4H-silicon carbide in P6₃mc, No. 186, As-Be pair (As_Si–Be_Si), 4H polytype, charge 0, spin 1/2, on the hexagonal site of Si and the quasi-cubic site of Si, about C1 symmetry, nucleus: Si with 4 C at 1.86 to 1.90 Å, 1.86 Å from the atom with the most spin, the highest in isotropic coupling's size of 3 such by DFT-HSE06 (remark: the isotropic part lacks core polarization) → isotropic hyperfine interaction with the ²⁹Si nucleus 28.8 MHz, ²⁹Si dipolar hyperfine coupling T (A∥ = a_iso + 2T) -1.02 MHz
Si (silicon), S-Zn pair (S_Si–Zn_Si), charge +1, spin 1/2, about Cs symmetry, nucleus: Si with 4 Si at 2.35 to 2.36 Å, 3.81 Å from the atom with the most spin, mean of 2 alike, the higher in isotropic coupling's size of 2 such by DD-PBE0 on HSE06 geometries (remark: probably depends on the cell's size; the isotropic part lacks core polarization) → isotropic hyperfine interaction with the ²⁹Si nucleus -4.61 MHz, ²⁹Si dipolar hyperfine coupling T (A∥ = a_iso + 2T) -2.77 MHz